Computed values

## cobalt disilicide (CoSi2) (Fm-3m), Rh_Co center
r2SCAN results
remark: not checked against measurements
defect formation energy relative to the lowest-energy Rh site at the Co-rich limit where a native defect becomes spontaneous: 0.00 eV
defect formation energy relative to the lowest-energy Rh site at the Si-rich limit where a native defect becomes spontaneous: 0.00 eV
defect formation energy relative to the lowest-energy Rh site, with chemical potentials halfway between their extremes: 0.00 eV

## ruthenium aluminide (RuAl) (Pm-3m), Rh_Al center
PBEsol results
remark: not checked against measurements
defect formation energy relative to the lowest-energy Rh site at the Ru-rich limit where a native defect becomes spontaneous: 1.00 eV
defect formation energy relative to the lowest-energy Rh site at the Al-rich limit where a native defect becomes spontaneous: 3.27 eV
defect formation energy relative to the lowest-energy Rh site, with chemical potentials halfway between their extremes: 2.14 eV

## Al3Sc (Pm-3m), off-center Rh on Sc's site
RPBE results
remark: not checked against measurements
defect formation energy relative to the lowest-energy Rh site at the Al-rich limit where a native defect becomes spontaneous: 0.00 eV
defect formation energy relative to the lowest-energy Rh site at the Sc-rich limit where a native defect becomes spontaneous: 2.72 eV
defect formation energy relative to the lowest-energy Rh site, with chemical potentials halfway between their extremes: 1.24 eV

## nickel monosilicide (NiSi) (Pnma), Rh_Si center
RPBE results
remark: not checked against measurements
defect formation energy relative to the lowest-energy Rh site at the Ni-rich limit where a native defect becomes spontaneous: 0.96 eV
defect formation energy relative to the lowest-energy Rh site at the Si-rich limit where a native defect becomes spontaneous: 4.70 eV
defect formation energy relative to the lowest-energy Rh site, with chemical potentials halfway between their extremes: 2.83 eV